With DFT-r2SCAN, we obtain for Pt$_5$Ca$_2$Ge$_3$ [Ibam] a volume-normalized absorption cross section of a small nanosphere in water (400–700 nm) of 21 μm²/μm³ and a volume-normalized absorption cross section of a small nanosphere in water (700–1350 nm) of 6.1 μm²/μm³.
Calculations on C$_4$H$_4$Br$_2$O$_4$ [P2$_1$/c] with DFT-HSE06 yield a calculated band gap of 4.97 eV.
Calculations on Rb2LiLuF6 [Fm-3m] with DFT-r2SCAN yield an average volume of rubidium atoms by Bader partitioning of 23.1 Å³, an average volume of lithium atoms by Bader partitioning of 3.2 Å³, an average volume of lutetium atoms by Bader partitioning of 11.4 Å³ and an average volume of fluorine atoms by Bader partitioning of 15.1 Å³.
With r²SCAN+U, we obtain for Na$_2$Mn(SeO$_4$)$_2$·2H$_2$O [P2$_1$/c] a modulus of the manganese nuclear quadrupole coupling e²Qq/h of 22.2 MHz, a frequency of the uppermost Mn NQR line of 6.13 MHz, a V$_{zz}$(Se) of -2.26 ×10²¹ V/m² and an EFG asymmetry parameter η at the Se site of 0.65.
Calculations on Na4CoRh3O8 [R-3m] with r²SCAN+U yield a volume of 10.4 Å3/atom.
With r²SCAN+U+rVV10 shifted to the HSE06 gap, we obtain for Co$_3$NiO$_8$ [R-3m] a calculated blueshift of the absorption onset from the bandgap of 0.25 eV, a direct absorption onset at α = 10 μm⁻¹ of 2.73 eV, an α at 589 nm (direct transitions only) of 0.00 per μm and a limiting efficiency of a 0.5-micrometre-thick solar cell based on the direct absorption spectrum of 12.0 %.
With DFT-r2SCAN, we obtain for MoZrC$_2$ [R-3m] a volume of 11.5 Å3/atom.
Calculations on Ag4ZnIn [C2/m] with DFT-r2SCAN yield a bare intraband plasma frequency ħω_p of 7.62 eV, a lowest principal unscreened plasma frequency of 7.03 eV, a −Re(ε)/Im(ε) at a wavelength of 633 nm of 1.4, a solar absorptance α$_s$ (opaque) of 21 %, a visible transmittance T$_{vis}$ at a film thickness of 10 nm of 31 % and a hyperbolic spectral bandwidth Δ(ħω) of 0.00 eV.
Calculations on Ga$_2$PdIrCa [P4/nmm] with DFT-r2SCAN yield a modulus of rigidity of 27.7 GPa, a Young's modulus E of 76.9 GPa, a transverse contraction ratio of 0.39, a density of 8.65 g/cc, an inverse volume compressibility of 112 GPa and a universal anisotropic index of 0.48.
With DFT-r2SCAN, we obtain for MnCrWTi [F-43m] a μ_Ti of -0.32 μ_B, a μ_W of -0.32 μ_B, a μ_Cr of 0.83 μ_B and a μ_Mn of 0.80 μ_B.
Calculations on Ru$_2$LaSiC [Cmcm] with DFT-r2SCAN yield a bare intraband plasma frequency ħω_p of 3.41 eV, a lowest principal unscreened plasma frequency of 2.70 eV, a first (lowest) plasmon energy of 15.89 eV, a solar absorptance α$_s$ (opaque) of 47 %, a visible transmittance T$_{vis}$ at a film thickness of 10 nm of 26 % and a hyperbolic spectral bandwidth Δ(ħω) of 0.00 eV.
Calculations on InBi$_2$Se$_4$ [R-3m] with r²SCAN+rVV10 yield a CIELAB lightness L* of 71, a CIE a* of 3, a b* coordinate in CIELAB colour space of -7 and a C* value in CIELAB color space of 8.
With r²SCAN+U, we obtain for PdNi$_3$Ca$_3$O$_8$ [R-3m] a compression modulus of 142 GPa.
With r²SCAN+rVV10 shifted to the HSE06 gap, we obtain for PuHg$_3$Se$_2$Cl$_6$ [C2/m] an index of refraction at 589 nm almost perpendicular to the ab-plane of 2.16, an index of refraction at 589 nm along a principal axis tilted 8° from b of 2.39 and a n (λ = 589 nm, E at 4° to a) of 2.52.
With r²SCAN shifted to the HSE06 gap, we obtain for CuKO$_2$ [Cmcm] a static index of refraction (electronic only) of 1.87, a clamped-ion dielectric permittivity ε(∞) of 3.50, a RI at 589 nm of 1.95, a Δn(λ → ∞) of 0.609, a birefringence at a wavelength of 589 nm of 0.731 and an Abbe number V$_d$ of 14.
With r²SCAN+rVV10, we obtain for ZnRbO [Immm] a conduction-band effective mass of 1.30 mₑ.